Computed values

Calculations on Cd incorporated on the Mg sublattice in Ga3Y4Mg in P4/mmm, No. 123 (1-in-4 replacement) with OFR2 yield an electronic density of states near the Fermi level (within about 0.4 eV) of 0.554 states/eV per atom.

With MACE-MPA-0+D3(BJ) (machine-learned potential), we obtain for BiCs4SbO5 in Cm, No. 8 a highest Γ-point phonon frequency of the simulation cell of 658.8 cm-1.

In experiments on Pb2O3 (P21/c), the density is 10.05 g/cm³ (monoclinic). With r²SCAN, we obtain for Pb2O3 (lead sesquioxide) in P21/c, No. 14 a length of lattice vector a of 7.601 Å, a unit-cell parameter b of 5.673 Å, a c-axis length of 7.877 Å, a crystallographic density D_x of 9.824 g/cm³, a mean NN distance of 2.182 Å and a β (conventional cell) of 113.0 degrees.

Calculations on Sn incorporated on the Ga sublattice (next to 4 N) in Al2Ga3N4P in Cm, No. 8 (1-in-9 replacement) with SOGGA yield an electronic density of states near the Fermi level (within about 0.4 eV) of 0.115 states/eV per atom.

Calculations on Hf substituting for Zr (site 1 of 2) in Zr3Ti2N5 in C2/m (1 in 15) with MACE-MPA-0 (machine-learned potential) yield an energy of substitution of -0.34 eV.

With r²SCAN, we obtain for MoYO3(100) in Pnma, No. 62 (5.9-Å-thick slab) (remark: not the ground state; doubtful: the cell's symmetry or starting geometry may have kept it from a lower structure) a surface energy per unit area of 1.58 J/m².

Calculations on Sb substituting for Nb (site 1 of 2) in Ti3Nb2VN6 in Pmm2 (1 in 8) with r²SCAN yield an energy of substitution of 6.20 eV.

Calculations on Sn2Ge3SeTe4(100) in Imm2, No. 44 (8.4-Å-thick slab) with PBEsol yield an electron affinity χ of 4.14 eV.

With PBEsol, we obtain for Co incorporated on the Ni sublattice (next to 11 Ni and 1 P) in Ni8P in I4/mmm, No. 139 (1-in-24 replacement) an electronic density of states near the Fermi level (within about 0.4 eV) of 1.311 states/eV per atom, a spin polarisation near the Fermi level of -31.29 %, a net μ_spin per cell of 8.601 Bohr magnetons and a largest on-site spin moment of 1.524 Bohr magnetons.

With r2SCAN+rVV10+SOC, we obtain for PdLa2Ca(100) in Pnma, No. 62 (11.1-Å-thick slab) an electronic density of states near the Fermi level (within about 0.2 eV) of 1.191 states/eV per atom.

Calculations on Mo3Ta(001) in P4/nmm, No. 129 (12.7-Å-thick slab) with PET-OMAD-S (machine-learned potential) yield a surface energy per unit area of 3.86 J/m².

Calculations on AgPdSr2 in Fm-3m, No. 225 with PBEsol (remark: without LO-TO splitting) yield a highest Γ-point phonon frequency of 134 cm-1.

With r²SCAN, we obtain for a neutral Li vacancy (site 2 of 2) in InLi2NaF6 in R3, No. 146 (40 atoms/cell) an average outward displacement of the defect's nearest neighbors of 0.252 Å and a maximum host-atom displacement of 0.263 Å.

With PBEsol, we obtain for neutral Co on the Ni site in Co2NiTe4 in I41/amd, No. 141 (28-site supercell, all Δμ = 0 relative to the elemental phases) (remark: doubtful: it relaxed to a cell whose proportions differ from the given one's by over 8%) a formation energy of 0.49 eV.

Calculations on SrZn4O5 in C2/m with HSE06 yield a computed electronic band gap of 2.71 eV.

With rVV10, we obtain for Si substituting for As in As2Te3 in P-1 (1 in 18) an energy of substitution of 0.45 eV.